| Compound | Symmetry | Functional | Energy of the dominant peak in the electron energy-loss spectrum from time-dependent DFT [eV] |
|---|---|---|---|
| elpasolite Cs2NaLaCl6 | Fm-3m | time-dependent LDA | 22.4 |
| tetragonal Ir5PtBe3 | I4mm | time-dependent r2SCAN | 30.2 |
| monoclinic Mo2AlSi3 | C2 | time-dependent LDA | 20.9 |
| cubic ThBe13 | Fm-3c | time-dependent r2SCAN | 17.9 |
| hexagonal Be2HfN2 | P63/mmc | time-dependent LDA | 23.4 |
| tetragonal Re3Be2Al | P4/mmm | time-dependent LDA | 23.8 |
| tetragonal TlS | I4/mcm | time-dependent LDA | 15.6 |
| VRu3C | Pm-3m | time-dependent r2SCAN | 27.7 |
| hexagonal Ru2B3 | P63/mmc | time-dependent LDA | 27.9 |
| tetragonal Ru3Be | P4/nmm | time-dependent LDA | 29.3 |
| NbIrSi | Pnma | time-dependent r2SCAN | 23.2 |
| hexagonal NpHS | P-6m2 | time-dependent LDA | 18.4 |
| rhombohedral GaAlO3 | R3c | time-dependent LDA | 24.4 |
| trigonal Co2Ir7C | P-3m1 | time-dependent r2SCAN | 33.6 |
| orthorhombic CsLi2P | Pmmn | time-dependent LDA | 18.8 |
| rhombohedral Re4Tc | R-3m | time-dependent LDA | 28.3 |
| gamma-Si3N4 | Fd-3m | time-dependent r2SCAN | 26.7 |
| TcPt2 | I4/mmm | time-dependent r2SCAN | 32.7 |
| orthorhombic CeCr2B6 | Immm | time-dependent r2SCAN | 27.1 |
| tetragonal NpIr2Si2 | P4/nmm | time-dependent LDA | 20.8 |
| tetragonal VW8AlSi2 | P42/mmc | time-dependent r2SCAN | 23.6 |
| ThB2C | R-3m | time-dependent LDA | 30.9 |
| trigonal Ba2H2S | P-3m1 | time-dependent LDA | 23.9 |
| monoclinic Ba2EuS6 | C2 | time-dependent LDA | 22.8 |